Computed values

Formula & Space group & System & Theory & Remark & Specific surface energy [J/m²] \\
\hline
C40 vanadium disilicide(10$\bar{1}$1) slab & P6$_{2}$22 & - & r2SCAN meta-GGA & - & 2.14 \\
perovskite lanthanum lutetium oxide(121) slab & - & - & r2SCAN meta-GGA & - & 1.20 \\
Ta36InSi17C18 & P-6m2 & (10-10) surface & r2SCAN meta-GGA & - & 2.13 \\
Hf$_{16}$O$_{48}$OsZn$_{15}$(001) slab & P1 & - & r2SCAN meta-GGA & may be polar & 1.65 \\
Be2Zn3Al5As5Te5 & P2221 & (111) surface & r2SCAN meta-GGA & may be polar & 0.69 \\
MnNi$_{3}$O$_{6}$(10$\bar{1}$4) slab & R3 & - & r2SCAN meta-GGA & may be polar & 1.53 \\
SnSe$_{2}$ (tin diselenide) & P2/m & (10$\bar{1}$) slab & r2SCAN+rVV10 & - & 0.18 \\
IrOTi$_{3}$(131) slab & Cmcm & - & r2SCAN meta-GGA & - & 2.06 \\
NaCaBiMoO6(011) surface & P21 & - & r2SCAN meta-GGA & - & 0.64 \\
LaNaO$_{4}$Ti(001) slab & P4/nmm & - & r2SCAN meta-GGA & - & 0.45 \\
Re3CO & P-3m1 & (0001) surface & r2SCAN meta-GGA & - & 0.04 \\
LaDyO2Cl2 & P21/m & (001) surface & r2SCAN+rVV10 & - & 0.35 \\
ordered Ge$_{0.25}$Si$_{0.75}$C(10$\bar{1}$2) slab & P6$_{3}$mc & - & r2SCAN+rVV10 & may be polar & 3.34 \\
Tc$_{2}$V$_{3}$(112) slab & I4/mmm & - & r2SCAN meta-GGA & - & 3.43 \\
Au$_{3}$CaCuLu$_{3}$Si$_{4}$(10$\bar{1}$1) slab & P6$_{3}$/mmc & - & r2SCAN meta-GGA & - & 1.22 \\
Al$_{2}$Ni$_{3}$Si$_{3}$(100) slab & Pmmn & spin-paired calculation & r2SCAN meta-GGA & - & 1.65 \\
Au$_{4}$Nb$_{7}$Pd$_{4}$Pt$_{12}$(001) slab & C2/m & - & r2SCAN meta-GGA & - & 1.75 \\
GeTi$_{3}$(131) slab & Cmcm & - & r2SCAN meta-GGA & - & 1.96 \\
Se$_{4}$TaW(111) slab & P2/m & - & r2SCAN+D4 & perhaps lowered by a distortion & 0.21 \\
Ag$_{4}$Sn$_{3}$Te$_{8}$Y(10$\bar{1}$1) slab & R$\bar{3}$m & - & r2SCAN meta-GGA & perhaps lowered by a distortion & 0.31 \\
NiV$_{2}$O$_{6}$ (nickel metavanadate) & P$\bar{1}$ & (010) slab & r2SCAN+U & - & 0.52 \\
cubic FeSbV(110) slab & - & - & r2SCAN+rVV10 & - & 1.77 \\
perovskite scandium chromite(121) slab & - & - & r2SCAN meta-GGA & - & 1.65 \\
Hf5O2N5 & C2/m & (31-3) surface & r2SCAN meta-GGA & - & 1.82 \\